First-principles data

amorphous In-Ga-Zn oxide (In:Ga:Zn = 3:2:1), O atom (bonded to 1 In and 2 Ga; 3.23 Å from the defect) at an O vacancy with one H 2.8 Å away (charge -1; as H on metal; the missing O was bonded to 4 In; the metals nearest to the vacant site are In at 1.7 Å, In at 2.0 Å, In at 2.2 Å, In at 2.4 Å and Ga at 3.4 Å) by LAK on r²SCAN geometries (remark: such values missed their lab check; a learned potential made the glass; it may ionize in a larger cell; metals trap two of the electrons, and in HSE06 such forms are almost never as stable as charge +1) -> quadrupole coupling C_Q of ¹⁷O 3.87 MHz
a-InZnO (In:Zn = 5:1), O atom (bonded to 3 In; 3.10 Å from the defect) at an O vacancy (charge +2; the missing O was bonded to 3 In; nearest metals In at 2.5 Å, In at 2.6 Å, In at 2.6 Å, In at 3.4 Å and In at 3.4 Å) by LAK on r²SCAN geometries (remark: such values missed their lab check; a learned potential made the glass) -> quadrupole coupling C_Q of ¹⁷O 5.54 MHz
amorphous indium gallium zinc oxide with an atomic ratio of In:Ga:Zn = 2:1:3, O atom (bonded to 1 In and 3 Zn; 3.38 Å from the defect) at an O vacancy holding one H (charge -1; as H on metal; the missing O was bonded to 2 In and 2 Zn; nearest metals Zn at 1.7 Å, In at 1.8 Å, Zn at 2.0 Å, In at 2.4 Å and In at 3.5 Å) by HSE06 on r²SCAN geometries (remark: such values missed their lab check; a learned potential made the glass; it may ionize in a larger cell; metals trap two of the electrons, and in HSE06 such forms are almost never as stable as charge +1; the sign means little, as η is near 1) -> quadrupole coupling C_Q of ¹⁷O -2.93 MHz
amorphous indium gallium zinc oxide with an atomic ratio of In:Ga:Zn = 1:4:1, O atom (bonded to 2 Ga and 1 Zn; 3.98 Å from the defect) at an O vacancy (charge 0; the missing O was bonded to 1 In and 2 Ga; nearest metals Ga at 1.3 Å, In at 1.9 Å, Ga at 2.0 Å, Zn at 3.3 Å and Ga at 3.4 Å) by LAK on r²SCAN geometries (remark: such values missed their lab check; a learned potential made the glass) -> quadrupole coupling C_Q of ¹⁷O 5.32 MHz
a-InZnO (In:Zn = 2:1), O atom (bonded to 4 In at 2.07 to 2.34 Å), pristine structure from quench run 8 by LAK on r²SCAN geometries (remark: such values missed their lab check; a learned potential made the glass) -> quadrupole coupling C_Q of ¹⁷O 2.68 MHz
a-InZnO (In:Zn = 1:2), O atom (bonded to 1 In and 3 Zn; to 4 Zn without the defect; 2.73 Å from the defect) at an O vacancy (charge +2; the missing O was bonded to 3 In and 1 Zn; nearest metals In at 2.2 Å, Zn at 2.2 Å, In at 2.5 Å, In at 2.5 Å and Zn at 3.2 Å) by r²SCAN (remark: such values missed their lab check; a learned potential made the glass; includes a lasting rearrangement of the glass) -> quadrupole coupling C_Q of ¹⁷O 2.69 MHz, field-gradient asymmetry η 0.38
a-GaZnO (Ga:Zn = 1:1), O atom (bonded to 1 Ga and 3 Zn; to 1 Ga and 2 Zn without the defect; 1.92 Å from the defect) at an O vacancy holding one H (charge -1; as H on metal; the missing O was bonded to 1 Ga and 3 Zn; nearest metals Zn at 1.7 Å, Zn at 1.9 Å, Ga at 2.2 Å, Zn at 2.6 Å and Ga at 3.2 Å) by HSE06 on r²SCAN geometries (remark: such values missed their lab check; a learned potential made the glass; metals trap two of the electrons) -> quadrupole coupling C_Q of ¹⁷O -3.67 MHz
a-InGaO (In:Ga = 3:1), O atom (bonded to 3 In and 1 Ga; 2.61 Å from the defect) at an O vacancy with one H 3.6 Å away (charge -1; as H on metal; the missing O was bonded to 3 In and 1 Ga; the metals nearest to the vacant site are Ga at 1.3 Å, In at 1.7 Å, In at 2.6 Å, In at 2.6 Å and In at 3.7 Å) by r²SCAN (remark: such values missed their lab check; a learned potential made the glass; metals trap two of the electrons, and in HSE06 such forms are almost never as stable as charge +1) -> quadrupole coupling C_Q of ¹⁷O 2.73 MHz, field-gradient asymmetry η 0.62